the gas-phase insertion Ga(CH3)3 + GeH2 → Ga(GeH2CH3)(CH3)2
functional: ωB97X-D3(BJ)
Hirshfeld charge on the Ga in the product: 0.43 e
Hirshfeld charge on the Ge in the product: 0.13 e

a single In adatom on bare tetragonal W2N(001), of the β-Mo2N type
functional: transition-state theory on RPBE with rev-vdW-DF2's prefactor
remark: the same calculation in r2SCAN+rVV10 missed its lab check on barriers; the surface is metastable, as it has a lower form
rate per path of hopping in the easiest direction (25 °C): 850 s⁻¹
rate per path of hopping in the easiest direction (100 °C): 73000 s⁻¹
rate per path of hopping in the easiest direction (250 °C): 1.2e+07 s⁻¹
rate per path of hopping in the easiest direction (400 °C): 2e+08 s⁻¹

diffusion of the interstitial B in bulk θ-CuAl2
functional: r2SCAN meta-GGA
remark: this method missed its lab check
migration barrier: 0.28 eV

a shorted capacitor of wurtzite Ga0.67Sc0.33N (0001) between Au(111) electrodes, 8 cation planes thick, ordered alloy with zigzag chains of the rarer cation, fcc Au strained to fit the film, abrupt single-domain model
functional: HSE06 band edges on the r²SCAN+rVV10 line-up
remark: this method missed its lab check
electron barrier (interface that the polarization points away from): 2.67 eV
electron barrier (interface that the polarization points toward): 2.12 eV
hole barrier (interface that the polarization points away from): 1.61 eV
hole barrier (interface that the polarization points toward): 2.17 eV

fluorinated ZnO(10-10) in the wurtzite structure, 11.9×10¹⁴ F/cm², ligand transfer F* + SiFCl3 → Cl* + SiF2Cl2, which hands Cl to a top Zn atom (originally bonded to 4 F and 1 O), 1.34 nm² cell
functional: ωB97M-V//r²SCAN+rVV10
remark: not checked against measurements; the surface is metastable, as it has a lower form
adsorption energy before reaction (negative if bound): -0.52 eV
reaction energy (from the separated reactants to the separated products): -1.07 eV
reaction energy (from the separated reactants to the adsorbed products, before desorption): -1.57 eV
desorption energy of the gaseous product: 0.50 eV

InN in the P63mc structure containing 8.9×10²⁰ tin impurities per cubic centimeter on 2.78% of the indium lattice positions, periodic array of neutral dopants, at the undoped r2SCAN lattice, no spin-orbit coupling
functional: HSE06 on r²SCAN geometries
remark: not checked against measurements
band velocity relative to the undoped band's (corrected for the array's band folding, at the Fermi surface): 1.01
spectral weight kept by the unfolded band (at the Fermi surface): 98 %
share of the band on Sn (at the Fermi surface): 1.6 %
share of the band on the replaced atom before doping (at the Fermi surface): 1.1 %

bilayer of α-In2Se3-type In2S3 (fourfold side down) on α-In2Se3-type In2S3 (fourfold side up) midway between AcBbA BcCaB and AcBbA CaAbC stacking, at +2% biaxial strain, sites lettered from the bottom, anions in capitals
functional: HSE06-D3(BJ) on r²SCAN+rVV10 geometries
remark: not checked against measurements; a layer's own planes slip at some shifts, so it may keep its form only by symmetry; sensitive to the layer spacing, which this method didn't relax
energy relative to AcBbA BcCaB stacking: 32.55 meV per unit cell

bare tetragonal SrTiO3(001), TiO2-ended, recoil ejection of O from the surface, kick along the outward normal to the O atom, which has 2 O-Sr and 2 O-Ti bonds to the surface and is outermost, 1.21 nm² cell at 0 K, one trajectory after a recoil of 10.23 eV
functional: r²SCAN molecular dynamics
gain in potential energy (at 54.08 fs): 7.92 eV
gain in potential energy (at 69.53 fs): 8.20 eV

intermediate of the gas-phase ligand exchange MoO2F2 + Al(N(CH3)2)3 → MoO2(N(CH3)2)F + Al(N(CH3)2)2F, singlet, with both the old and the new bonds
functional: ωB97X-D3(BJ)
Al-F distance (bond that the reaction forms): 1.77 Å
Al-F Mayer bond order (bond that the reaction forms): 0.67

Co2Si (Pnma, #62), randomly distributed Co vacancies, 6.2 per 100 lattice sites, or 9% of the Co sites, begun with parallel moments
functional: LDA on PBEsol geometries
remark: any ferromagnetism of this host is weak, and may not be real
density of states at the Fermi level: 0.99 states/(eV atom)

α-Al2O3, Cl_O-Cl_O pair, charge +1, spin 1/2, about C1 symmetry, nucleus: Al with 6 O at 1.93 to 2.01 Å, 2.63 Å from the atom with the most spin
functional: DD-PBE0 on HSE06 geometries
remark: this charge is never the stable one; the isotropic part lacks core polarization
isotropic ²⁷Al hyperfine coupling a: 238 MHz
axial ²⁷Al hyperfine coupling b (A∥ = a + 2b): 16.3 MHz

interstitial oxygen close to the interface of a-SiO2 on 1L MoS2, 0.1 Å into the monolayer MoS2 from interface 1, bonded to 1 S at charge 0, bonded to 1 S at charge -2
functional: HSE06+D3(BJ)
remark: one site in one model; one charge is only metastable; a charge may be bound only by the small cell; this method missed its lab check
transition level above valence band of monolayer MoS2 (0/-1): 2.21 eV
transition level below conduction band of monolayer MoS2 (0/-1): -0.09 eV
transition level above valence band of amorphous SiO2 (0/-1): 4.91 eV
transition level below conduction band of amorphous SiO2 (0/-1): 2.56 eV

gaseous TiF2Cl, name: chlorodifluorotitanium
functional: binary-encounter-Bethe (BEB) theory on G0W0 levels//ωB97X-D3(BJ)
remark: not checked against measurements
electron-impact ionization rate coefficient (Maxwellian electrons, kT = 2 eV): 1.1e-16 m³/s
electron-impact ionization rate coefficient (Maxwellian electrons, kT = 3 eV): 1.1e-15 m³/s
electron-impact ionization rate coefficient (Maxwellian electrons, kT = 5 eV): 8.9e-15 m³/s
electron-impact ionization rate coefficient (Maxwellian electrons, kT = 10 eV): 5.3e-14 m³/s

reaction of Ga(CH3O)2F with CH3OH to form Ga(CH3O)3 and HF in the gas phase
functional: PBE0-D3(BJ)//ωB97X-D3(BJ)
reaction enthalpy at 298 K: 29.1 kJ/mol

diamond cubic Si (Fd-3m, #227), Pt_Si-Sb_Si pair, net spin 1 μB at charge 0 and 0 μB at charge -1
functional: HSE06 hybrid DFT
remark: the spin is unsure; such values missed their lab check
relaxation energy (charge 0, from the geometry of charge -1): 0.20 eV
Huang Rhys factor (charge 0, from the geometry of charge -1): 23
effective phonon energy (charge 0, along the 0/-1 configuration coordinate): 9 meV
relaxation energy (charge -1, from the geometry of charge 0): 0.19 eV
Huang Rhys factor (charge -1, from the geometry of charge 0): 15
effective phonon energy (charge -1, along the 0/-1 configuration coordinate): 12 meV

hydroxylated (001) face of monoclinic-phase HfO2 with bridge-bonded OH at an areal density of 7.6 nm⁻², gain peak (mostly the O-H stretch of hydrogen-bonded OH bonded to two Hf) in the infrared difference spectrum (after less before, reacting groups only, field normal to the surface, 20 cm-1 line width) of the step O-H* + O-MoO2Cl* → (O)2MoO2* + HCl (earlier: MoO2Cl2 binds at O-H and loses Cl as HCl), 1.1 nm² cell
functional: r²SCAN+rVV10
remark: such values missed their lab check in r2SCAN+rVV10; the product may have lower forms
harmonic wavenumber: 3006 cm-1

4H-CSi (P63mc, #186), point defect Tc_Si, 4H polytype, charge -1, on the Si site with 4 C at 1.89 to 1.90 Å
functional: r2SCAN meta-GGA
Bader charge of C (one atom 2.0 Å from the defect's centre, the lower in value of 2 sorts there): -2.44 e
Bader charge of C (mean over 3 atoms 2.0 Å from the defect's centre, the higher in value of 2 sorts there): -2.36 e
Bader charge of Si (mean over 11 atoms 3.1 Å from the defect's centre): 2.72 e

the aqueous cleavage of the Si-N bond of Si(NH2)2(OH)-NHSiH3 (a cluster model of silicon nitride) by H3PO4, 4 further explicit waters, etchant at 1 mol/L, associative path
functional: r²SCAN-D4/SMD//B3LYP-D4
remark: this method missed its lab check; the change with temperature is unreliable; probably overstates the barrier, as another protonated group would leave first; ωB97M-V's Si-N barriers are far below those from measured etch rates
log10 of the Eyring rate per bond in s⁻¹ (80 °C, 1 mol/L of etchant): 8.1
log10 of the Eyring rate per bond in s⁻¹ (160 °C, 1 mol/L of etchant): 9.1

MgAl2O4 with an amorphous structure, one triplet O2 molecule, at one cell's lowest site, centred 2.29 Å from the nearest atom of the undisturbed glass, closest contact O to Mg 2.24 Å
functional: PBE0-D3(BJ) on r²SCAN+rVV10 geometries
remark: not checked against measurements; a learned potential made the glass; bonds of the glass change; the search can miss sites where the gas takes an electron or reacts
solution energy (from the free gas, negative if bound): 0.57 eV

a-InZnO (In:Zn = 1:1), Zn atom (bonded to 4 O; 3.75 Å from the defect) at an O vacancy holding one H (charge -1; as H on metal; the missing O was bonded to 1 In and 2 Zn; nearest metals Zn at 1.8 Å, In at 2.4 Å, Zn at 2.4 Å, In at 3.4 Å and Zn at 3.7 Å)
functional: LAK on r²SCAN geometries
remark: such values missed their lab check; a learned potential made the glass; it may ionize in a larger cell; metals trap two of the electrons, and in HSE06 such forms are almost never as stable as charge +1
quadrupole coupling C_Q of ⁶⁷Zn: 16.3 MHz

an extra Ti atom in amorphous LaAlO3, Fermi level at mid-gap
functional: DD-PBE0 on r²SCAN geometries
remark: not checked against measurements; a learned potential made the glass
most stable charge state: 4 e

w-AlN, C_N-Ti_Al pair, charge +1, spin 1/2, about C3v symmetry, nucleus: Al with 3 N at 1.87 to 1.89 Å and 1 C at 1.98 Å, 1.98 Å from the atom with the most spin, mean of 3 alike
functional: HSE06 hybrid DFT
quadrupole coupling eQVzz/h of ²⁷Al: 3.67 MHz
field-gradient asymmetry η: 0.80
net spin on the atom (in its Voronoi cell): 0.007 electrons
net s spin on the atom (in its PAW sphere): -0.002 electrons
net d spin on the atom (in its PAW sphere): 0.005 electrons

hydroxylated monoclinic ZrO2(-111), with 4.5 bridging OH per nm², Hf atom (in C4H13HfN2O; bonded to 2 N and O, and to 2 O of the surface) of the adsorbed product of the step O-Hf(NMe2)3* + H2O → O-Hf(NMe2)2(OH)* + HNMe2 (earlier: Hf(NMe2)4 binds at O-H and loses NMe2 as HNMe2), coverage 0.75 per nm²
functional: r²SCAN ΔSCF on r²SCAN+rVV10 geometries
remark: not checked against measurements; the product may have lower forms; less sure for a transition metal in a compound
core-level Hf 4f7/2 binding-energy shift (relative to Hf bonded to 4 N in gaseous Hf(NMe2)4): 0.16 eV
initial-state part of the Hf 4f7/2 shift (relative to Hf bonded to 4 N in gaseous Hf(NMe2)4): 0.94 eV
final-state (screening) part of the Hf 4f7/2 shift (relative to Hf bonded to 4 N in gaseous Hf(NMe2)4): -0.78 eV

amorphous indium gallium zinc oxide with an atomic ratio of In:Ga:Zn = 2:1:3, Zn atom (with a share of the trapped electrons; neighbours O at 1.89, 1.94 and 2.10 Å; nearest metal Zn at 2.44 Å; 2.51 Å from the defect) at interstitial H (charge -1; as a hydroxyl; nearest metals Zn at 2.5 Å, Ga at 2.7 Å, Zn at 2.7 Å, In at 2.9 Å and In at 2.9 Å)
functional: r2SCAN meta-GGA
remark: such values missed their lab check; a learned potential made the glass; it may ionize in a larger cell; metals trap two of the electrons, and in HSE06 such forms are almost never as stable as charge +1; includes a lasting rearrangement of the glass
quadrupole coupling C_Q of ⁶⁷Zn: 21.6 MHz
field-gradient asymmetry η: 0.40